Computed values

Ta2CrB2 [P4/mbm, tetragonal], r²SCAN geometry
functional: r²SCAN
v_F (Fermi-surface average): 3.58 ×10⁵ m/s

AlCl3 on F-terminated TiN(111), with a full F layer occupying the next N layer's sites, coverage 1.08 per nm², reacted: AlFCl3 (with F from the surface, on Ti)
functional: r2SCAN+rVV10
remark: not checked against measurements; an idealized termination; counts from the monomer, though the vapour can be largely dimers; other products may be lower
energy change on reactive adsorption of the gas-phase molecule (negative if exothermic): -0.90 eV

O_i defect in amorphous In-Ga-Zn oxide, cation ratio In:Ga:Zn = 3:1:1, at a site where it rests at charge 0 as a peroxide ion, with O bonded to Zn at 1.96 Å, In at 2.22 Å, In at 2.26 Å, and O bonded to Ga at 2.03 Å, Zn at 2.05 Å, In at 2.59 Å, Fermi level at the conduction band minimum, against ½O2
functional: r²SCAN
remark: a learned potential made the glass; not checked against measurements, and a related check on crystals missed; a single hole may be bound too weakly; one site in one model; a lower form of another sort isn't counted
defect formation energy E^f[X^q] for q = -1: 0.25 eV

CH2CH(CH2)O(ads) → CH2CH(CH)O(ads) + H(ads) on the Ir(111) surface
functional: rev-vdW-DF2
breaking C-H bond distance at the TS: 1.61 Å
rigid-slab imaginary frequency at the first-order saddle point, given as a positive number: 798 cm⁻¹
net adsorbate charge at the transition state from Bader analysis: -0.58 e
ΔE_ZPE‡ for the forward reaction: -0.15 eV

B at the Σ3 (112)[1-10] symmetric tilt grain boundary (coherent twin) in bcc Mo, interstitial, 2.74 solute atoms per nm²
functional: r²SCAN
nearest-neighbor B-Mo distance (shortest): 2.09 Å
B solute Bader net charge: -1.14 e
expansion normal to the boundary relative to the clean boundary: 0.17 Å

hydroxylated anatase TiO2 (001) slab, 4.7 terminal OH per nm², 1.6 OH per nm² replaced by Cl, simulation cell with a 1.28 nm² cross-section parallel to the surface
functional: r2SCAN+rVV10
modification-induced vacuum level shift, measured against the potential deep inside the slab: 0.47 eV

Ru(cyclo[CH2CHCHCHCHCH])(CO)3 adsorbed on Ru(0001) precovered with 7.5 CO per nm², 1.59 nm² of surface per periodic cell
functional: RPBE//rev-vdW-DF2
remark: the same calculation in rev-vdW-DF2 missed its lab check on clean surfaces; an adsorbed state may be short-lived; it binds differently on the clean surface
shift in adsorption energy vs. the clean surface (positive if weaker): 2.00 eV

hexagonal GaN (P63mc) with Se substituting for 2.78% of the N atoms (1.2×10²¹ cm⁻³), neutral dopants in a periodic supercell, undoped r2SCAN lattice parameters, without SOC
functional: r²SCAN
remark: not checked against measurements
ratio of free-electron concentration to dopant concentration: 1